Calculated properties

At the LAK on r2SCAN geometries level, a Zn atom (bonded to 4 O at 1.99 to 2.03 Å) in amorphous GaZnO_x (Ga/Zn = 2/1) (defect-free, melt-quenched sample 2) (remark: such values missed their lab check; a learned potential made the glass) shows a ⁶⁷Zn quadrupolar coupling constant C_Q of 8.8 MHz. At the dielectric-dependent range-separated hybrid r2SCAN level, isolated cobalt adatom on an unsupported 2H-WS2 monolayer shows a favored charge state with the Fermi energy at the gap centre of 1 e, a most positive stable charge state of 1 e and a q_min (stable charge states) of -1 e.